Calculated properties

According to PET-OMAD-S (machine-learned potential), ordered Ga₀.₂Al₀.₈P₀.₂As₀.₈ (space group Imm2) has a frequency of the lowest Γ-point optical mode (negative values denote imaginary frequencies) of 69.17 cm⁻¹. According to PET-OMat-S (machine-learned potential), MgY₂Ni₄Ge₃ (space group P-4m2) has a frequency of the lowest Γ-point optical mode (negative values denote imaginary frequencies) of 68.04 cm⁻¹. At the DFT-PBEsol level, CaMnAlIn₂ (space group P4/mmm) (remark: not the ground state; doubtful) shows a frequency of the lowest Γ-point optical mode (negative values denote imaginary frequencies) of 44.86 cm⁻¹. According to rVV10, C3F6 (space group P-1) (at 1 GPa) has a frequency of the lowest Γ-point optical mode (negative values denote imaginary frequencies) of 45.70 cm⁻¹. According to DFT-PBEsol, TaIr (space group Pnma) has a frequency of the lowest Γ-point optical mode (negative values denote imaginary frequencies) of 81.07 cm⁻¹. At the r²SCAN+D3(BJ) level, C₆F₈O₄ (space group P-1) (at 4.5 GPa) shows a frequency of the lowest Γ-point optical mode (negative values denote imaginary frequencies) of 78.01 cm⁻¹. At the MACE-MPA-0 (machine-learned potential) level, La₄SnPTe₂ (space group P2/m) shows a frequency of the lowest Γ-point optical mode (negative values denote imaginary frequencies) of 59.57 cm⁻¹. At the PET-OMat-S (machine-learned potential) level, W4Ru5Al (space group P4/mmm) shows a frequency of the lowest Γ-point optical mode (negative values denote imaginary frequencies) of 56.28 cm⁻¹. At the PET-OMat-S+D3(BJ) (machine-learned potential) level, C8H8Br4 (space group P21/c) (at 1 GPa) shows a frequency of the lowest Γ-point optical mode (negative values denote imaginary frequencies) of 22.63 cm⁻¹. According to PET-OMat-S (machine-learned potential), Ti₂MnRh₂PdGa₂ (space group P-4m2) has a frequency of the lowest Γ-point optical mode (negative values denote imaginary frequencies) of 127.8 cm⁻¹. According to SevenNet-l3i5 (machine-learned potential), Fe₂Co₄AlSi (space group P4/nmm) has a frequency of the lowest Γ-point optical mode (negative values denote imaginary frequencies) of -75.38 cm⁻¹. At the rVV10 level, TiReS3Se (space group R3m) shows a frequency of the lowest Γ-point optical mode (negative values denote imaginary frequencies) of 37.82 cm⁻¹. At the PET-OMat-S (machine-learned potential) level, Mg₂Pb (space group Fm-3m) shows a frequency of the lowest Γ-point optical mode (negative values denote imaginary frequencies) of 160.4 cm⁻¹. According to PET-MAD-S 1.6 (machine-learned potential), Nb₆GaBi (space group Pm-3) has a frequency of the lowest Γ-point optical mode (negative values denote imaginary frequencies) of 92.39 cm⁻¹. According to DFT-PBEsol, VAg₂ (space group Immm) (remark: not the ground state; doubtful) has a frequency of the lowest Γ-point optical mode (negative values denote imaginary frequencies) of 101.4 cm⁻¹. At the DFT (r2SCAN) level, TiZrBi (space group P4/nmm) shows a frequency of the lowest Γ-point optical mode (negative values denote imaginary frequencies) of 28.76 cm⁻¹. At the SevenNet-0 (machine-learned potential) level, Ag₄In₃SbO₄S₄ (space group I4mm) shows a frequency of the lowest Γ-point optical mode (negative values denote imaginary frequencies) of -64.13 cm⁻¹. At the SevenNet-l3i5+D3(BJ) (machine-learned potential) level, C₂₄H₁₅BiF₆O₈S₈ (space group P-1) shows a frequency of the lowest Γ-point optical mode (negative values denote imaginary frequencies) of -887.5 cm⁻¹. At the hybrid DFT (HSE06) level, LuWO₄ (space group Cmmm) shows a frequency of the lowest Γ-point optical mode (negative values denote imaginary frequencies) of 51.78 cm⁻¹. At the PET-OMat-S (machine-learned potential) level, Ba₂AuCuAs₂ (space group P-6m2) shows a frequency of the lowest Γ-point optical mode (negative values denote imaginary frequencies) of 56.68 cm⁻¹. According to PET-MAD-S 1.6 (machine-learned potential), TlAsP₂S₆ (space group P2₁) has a frequency of the lowest Γ-point optical mode (negative values denote imaginary frequencies) of 27.23 cm⁻¹. According to vdW-DF-cx, Au2TeBr6 (space group R-3) has a frequency of the lowest Γ-point optical mode (negative values denote imaginary frequencies) of 28.30 cm⁻¹. According to PET-OMAD-S (machine-learned potential), ordered CdSi₀.₂₅Ge₀.₇₅N₂ (space group P-4) has a frequency of the lowest Γ-point optical mode (negative values denote imaginary frequencies) of 87.47 cm⁻¹. At the DFT-PBEsol level, Sc3Au2In (space group P4/mmm) shows a frequency of the lowest Γ-point optical mode (negative values denote imaginary frequencies) of 50.62 cm⁻¹.